| formula | symmetry | case | method | remark | result |
|---|---|---|---|---|---|
| surface reaction CH3OH(ads) → CH2OH(ads) + H(ads) on Cp-covered Ru(0001) (1.9 Cp nm⁻²) | - | 1.59 nm² cell | harmonic transition-state theory on optB88-vdW//rev-vdW-DF2 | the same calculation in rev-vdW-DF2 missed its lab check on clean surfaces' barriers | log10 of the forward rate coefficient in s⁻¹ at 200 °C 5.2; log10 of the forward rate coefficient in s⁻¹ at 300 °C 6.4; log10 of the forward rate coefficient in s⁻¹ at 400 °C 7.2; log10 of the reverse rate constant in s⁻¹ at 300 °C, per site at unit coverages 5.4 |
| ordered Hf0.5Zr0.5O2 | Pc, No. 7 | Si–O complex (Si_Hf–O_i), polar orthorhombic phase, Hf and Zr in alternate (001) planes, charge -1, spin 1/2, about C1 symmetry, nucleus: Si with 6 O at 1.74 to 2.01 Å, part of the defect, 1.75 Å from the atom with the most spin | DD-PBE0 on HSE06 geometries | this charge is never the stable one | net unpaired spin inside the atomic Voronoi polyhedron -0.001 electrons |
| the gas-phase ligand exchange Ga(C2H5)F2 + Zn(C2H5)2 → Ga(C2H5)2F + Zn(C2H5)F | - | - | collision-limit rate theory on CCSD(T)//ωB97X-D3(BJ) | not checked against measurements; no saddle was found, and the real rate may be far lower; the pair may be trapped as a complex | log10 of an upper bound on the high-pressure-limit rate coefficient in cm³ molecule⁻¹ s⁻¹ at 100 °C -9.6; log10 of an upper bound on the high-pressure-limit rate coefficient in cm³ molecule⁻¹ s⁻¹ at 200 °C -9.6; log10 of an upper bound on the high-pressure-limit rate coefficient in cm³ molecule⁻¹ s⁻¹ at 300 °C -9.6; log10 of an upper bound on the high-pressure-limit rate coefficient in cm³ molecule⁻¹ s⁻¹ at 400 °C -9.7 |
| V_In near the Al2O3/In-terminated InP(001) interface | - | 9.4 Å into the InP from interface 2, the lower cation-terminated (001) face of InP against Al2O3, at a site bonded to 4 P | hybrid DFT (HSE06) | one site in one model; a metastable level; the defect moves or rebonds away from this site; this method missed its lab check; includes rebonding | vertical charge transition level above the InP VBM (charge -1 → -2) 2.08 eV; reorganization energy in the final charge state, q = -1 → -2 1.24 eV; vertical charge transition level above the InP VBM (charge -2 → -1) 0.39 eV; reorganization energy in the final charge state, q = -2 → -1 0.45 eV; configuration-coordinate difference ΔQ between the -1 and -2 charge states 18.2 amu^½ Å |
| 4H-silicon carbide | - | S–F complex (S_C–F_i), 4H polytype, charge 0, spin 1/2, on the hexagonal site of C, about Cs symmetry, nucleus: F with 3 Si at 1.88 to 1.95 Å, part of the defect, 4.38 Å from the atom with the most spin | DD-PBE0 on HSE06 geometries | probably depends on the cell's size; a mean over unlike nuclei or directions | ¹⁹F isotropic hyperfine interaction A_iso 3.36 MHz; anisotropic ¹⁹F hyperfine constant b (A∥ = a + 2b) 2.91 MHz; net unpaired spin inside the atomic Voronoi polyhedron 0.004 electrons |
| a-GeS2 | - | reaction Ge-S + HCl → Ge-Cl + H-S of one molecule with one Ge-S bond, at one 2.22 Å bond picked as typical, with the attacked Ge bonded to 4 S, and the leaving S to 2 Ge at an angle of 106° to the bond | r²SCAN+rVV10 | barely checked against measurements; a learned potential made the glass; probably about 0.2 eV too low, to judge by coupled cluster on molecules | transition-state energy relative to the gas-phase molecule and pristine glass 0.85 eV; transition-state energy above the molecule's lowest state beside the bond 1.21 eV |
| ZnS (zinc sulfide) | F-43m, No. 216 | in tension along [110], other stresses relaxed | DFT (r2SCAN) | - | transverse strain perpendicular to the loading direction and to [001] at 15% tensile strain 1.1 %; transverse strain perpendicular to the loading direction and to [001] at 17.5% tensile strain 1.3 %; transverse strain perpendicular to the loading direction and to [001] at 20% tensile strain 1.5 %; transverse strain perpendicular to the loading direction and to [001] at 22.5% tensile strain 1.6 %; transverse strain perpendicular to the loading direction and to [001] at 25% tensile strain 1.6 %; transverse strain perpendicular to the loading direction and to [001] at 27.5% tensile strain 1.6 % |
| amorphous In-Zn-O with In:Zn = 5:1 | - | O atom (neighbours In at 2.17 Å (which has 6 O), In at 2.17 Å (6 O), In at 2.24 Å (6 O), In at 2.30 Å (5 O); 2.86 Å from the defect) at an O vacancy with one H 2.1 Å away (charge -1; as H on metal; the missing O was bonded to 3 In; the metals nearest to the vacant site are In at 1.7 Å, In at 1.8 Å, In at 2.2 Å, In at 3.6 Å and In at 3.9 Å) | r²SCAN ΔSCF | not checked against measurements; a learned potential made the glass; the structure isn't a minimum in HSE06; metals trap two of the electrons, and in HSE06 such forms are almost never as stable as charge +1; without the cell's charged background, about 0.2 eV higher per unit of positive charge | O 1s XPS binding energy shift vs. the mean over O atoms in the defect-free film -0.19 eV |